At the HISS level, Al1 Pt1 Ru1 Zn1 (F-43m) shows a computed band-gap energy of 0.00 eV. At the r2SCAN-L level, 1T-vanadium disulfide (P-3m1) (uniaxial strain ε = -1.2% along [11-20]) shows a net spin moment of 0.28 μB/atom. According to DFT-PBEsol, C1 Hf1 Zr2 (Cmmm) has a volume per atom of 18.1 Å^3/atom. According to DFT-HSE06, C2 Si1 Zr1 (R3m) has a computed band-gap energy of 1.44 eV. According to DFT-PBEsol, Ce3 Ni2 O6 (I4/mmm) has a formation energy per atom of -2.57 eV per atom. According to HSEsol, Bi1 Cd1 K3 Mg1 O6 (C2) has a softest optical mode frequency at q = 0 (negative if unstable) of 96.87 cm^-1. At the optB88-vdW level, Si2 Ta1 Ti1 (Amm2) shows a formation energy per atom of -0.50 eV per atom. At the DFT-HSE06 level, Ca3 Ga2 Mg3 (P-62m) shows a density of states within about 0.2 eV of the Fermi energy of 0.541 states/eV per atom.